First-principles data

We ran TM on Ga5PAs4 [I-4m2] and found that its E_f is -0.31 eV per atom.